Computed values

r²SCAN+rVV10 run on Im-3m Mo(100) on Fm-3m CaO(100) (remark: this method failed a lab check: work of separation) finished: work of interfacial separation = 1.28 J/m^2
r²SCAN+rVV10 with HSE06 band edges run on film of Fm-3m Cu (110) on Cmc21 Ge2ON2 (110) (remark: this method failed a lab check: a barrier's change between two metals on one substrate) finished: n-type Schottky barrier height = 2.03 eV, p-type Schottky barrier height = 2.43 eV
r²SCAN+rVV10 run on Ba(110) on CaF2(111) (fluorite structure) finished: separation between the metal and substrate slabs = 2.70 angstrom
r²SCAN+rVV10 run on Fd-3m LiZn(111) on F-43m ZnS(110) finished: minimum atom–atom distance between film and substrate = 2.20 angstrom, interface dipole = -1.68 eV
HSE06 with spin–orbit coupling run on CdSe/CdS0.375Te0.625 on ZnTe(001) finished: CBM of CdS0.375Te0.625 relative to CdSe = 0.331 eV, VBM of CdSe relative to CdS0.375Te0.625 = -0.629 eV, calculated E_g(CdSe) = 1.38 eV, calculated E_g(CdS0.375Te0.625) = 1.08 eV
r²SCAN+rVV10 with HSE06 band edges run on film of Fm-3m Au (111) on F-43m BeTe (111)B, coincidence cell 3 (remark: this method failed a lab check: a barrier's change between two metals on one substrate) finished: n-type Schottky barrier height = 1.83 eV, p-type Schottky barrier height = 0.555 eV
HSE06 with spin–orbit coupling run on In0.1875Ga0.8125As0.6875Sb0.3125/Al0.5Ga0.5As0.375Sb0.625 on InP(001) finished: CBM of Al0.5Ga0.5As0.375Sb0.625 relative to In0.1875Ga0.8125As0.6875Sb0.3125 = 0.785 eV, VBM of In0.1875Ga0.8125As0.6875Sb0.3125 relative to Al0.5Ga0.5As0.375Sb0.625 = -0.0116 eV, calculated E_g(In0.1875Ga0.8125As0.6875Sb0.3125) = 0.569 eV, calculated E_g(Al0.5Ga0.5As0.375Sb0.625) = 1.34 eV
r²SCAN+rVV10 with HSE06 band edges run on R-3m CdCl2 (0001)/P-4m2 HgCdTe2 (100) [zincblende (110)] junction, coincidence cell 3 finished: VBM of CdCl2 relative to HgCdTe2 = -3.60 eV, CBM of CdCl2 relative to HgCdTe2 = 0.829 eV
r2SCAN run on Nb2N (space group P-3m1), no spin finished: theoretical density = 8.08 g/cm³, atomization energy per atom = 6.80 eV per atom, DOS at E_F = 0.398 per eV per atom; vs expt.: Nb2N (phase not stated): density 8.231 g/cm³ (X-ray density)
r²SCAN+rVV10 run on Pbam Ca2SnO4 (101) covered by F-43m AlAs (110) finished: work of interfacial separation = 1.34 J/m^2, minimum atom–atom distance between film and substrate = 1.76 angstrom, interface dipole = 1.88 eV
r2SCAN run on Ca5Si3 in contact with SiGe (001) finished: interfacial energy σ = 0.00135 J/m^2
r²SCAN+rVV10 run on P-3m1 TiSe2(0001) on P63mc GaN(10-10) finished: minimum atom–atom distance between film and substrate = 2.56 angstrom, interface dipole = 0.148 eV
r²SCAN+rVV10 with HSE06 band edges run on F-43m AlSb (110)/F-43m TaRuSb (110) junction finished: VBM of AlSb relative to TaRuSb = -0.500 eV, CBM of AlSb relative to TaRuSb = -0.193 eV
r²SCAN+rVV10 run on Fd-3m Ge (100) covered by Fm-3m MgO (100) finished: interface dipole = -0.234 eV
r²SCAN+rVV10 run on I-42d CuGaS2 (101) covered by Fm-3m NaF (100) finished: work of interfacial separation = 0.234 J/m^2, minimum atom–atom distance between film and substrate = 2.16 angstrom, interface dipole = -0.919 eV
r²SCAN+rVV10 run on Cu(111) on SnO2-ended BaSnO3(001) (cubic perovskite structure) finished: separation between the metal and substrate slabs = 2.14 angstrom
HSE06 with spin–orbit coupling run on Al0.1875Ga0.8125N/Al0.75Ga0.25N, coherently strained to (0001)-oriented Al0.625Ga0.375N finished: CBM of Al0.75Ga0.25N relative to Al0.1875Ga0.8125N = 0.726 eV, calculated E_g(Al0.1875Ga0.8125N) = 3.66 eV, calculated E_g(Al0.75Ga0.25N) = 4.86 eV
r²SCAN+rVV10 run on Fm-3m TiN(100) on P4/mbm V3B2(100) finished: work of interfacial separation = 3.63 J/m^2, minimum atom–atom distance between film and substrate = 2.00 angstrom, V_CPD = -0.774 eV
r²SCAN+rVV10 run on Pmc21 ScAlN2(100) [wurtzite (11-20)] on F-43m InSb(110) finished: work of interfacial separation = 0.807 J/m^2, minimum atom–atom distance between film and substrate = 2.11 angstrom, interface dipole = -2.28 eV
r²SCAN+rVV10 run on P42/m PdS (001) covered by Fm-3m KCl (100) finished: work of interfacial separation = 0.463 J/m^2, minimum atom–atom distance between film and substrate = 2.50 angstrom, interface dipole = -1.42 eV
r²SCAN+rVV10 with HSE06 band edges run on Fm-3m NaBr (100)/P21/c Ag2SiS3 (001) junction finished: VBM of NaBr relative to Ag2SiS3 = -1.19 eV, CBM of NaBr relative to Ag2SiS3 = 1.64 eV
r²SCAN+rVV10 run on Ia-3 Ho2O3 (100) covered by Fm-3m MgS (100) finished: work of interfacial separation = 0.807 J/m^2, minimum atom–atom distance between film and substrate = 1.87 angstrom, interface dipole = -0.577 eV
r2SCAN run on B1 Be5 Li1 O8 Zn1 (space group #111), (110) facet finished: surface formation energy = 1.30 J/m^2
r2SCAN run on Cr1 Fe1 V2 (space group #225) finished: theoretical density = 6.85 g/cm³, E_hull (compound itself excluded from the hull) = 8 meV/atom, atomization energy per atom = 4.44 eV per atom, DOS at E_F = 0.51 per eV per atom
PBEsol run on SrCo2O4 (space group Pnma) finished: theoretical density = 6.50 g/cm³, E_hull (compound itself excluded from the hull) = 95 meV/atom
r²SCAN+rVV10 run on I4/mmm Ba2ZrS4 (001) covered by P-3m1 La2O3 (0001) finished: work of interfacial separation = 0.759 J/m^2, minimum atom–atom distance between film and substrate = 2.55 angstrom, interface dipole = 0.147 eV
r2SCAN run on Sb on InGaAs2(001) finished: interfacial energy σ = 0.464 J/m^2
r²SCAN+rVV10 run on Pn-3m SiC2N4 (100) covered by Fm-3m BaSe (100) finished: minimum atom–atom distance between film and substrate = 2.31 angstrom
r²SCAN+rVV10 run on 4H SiC (0001)A covered by Fm-3m HfO2 (111) finished: work of interfacial separation = 1.99 J/m^2, minimum atom–atom distance between film and substrate = 1.76 angstrom
r²SCAN+rVV10 with HSE06 band edges run on P42/mnm MgH2 (110)/Cmc21 Si2N2O (110) junction finished: VBM of MgH2 relative to Si2N2O = 0.784 eV, CBM of MgH2 relative to Si2N2O = -0.987 eV
r²SCAN+rVV10 run on P-31m BaSb2O6 (10-11) covered by R-3c Ga2O3 (01-12) finished: work of interfacial separation = 1.52 J/m^2, minimum atom–atom distance between film and substrate = 1.87 angstrom, interface dipole = -0.102 eV
r²SCAN+rVV10 run on F-43m ZnTe(110) on Pnma GeS(001), fit 2 finished: work of interfacial separation = 0.239 J/m^2, minimum atom–atom distance between film and substrate = 2.50 angstrom, interface dipole = 0.0726 eV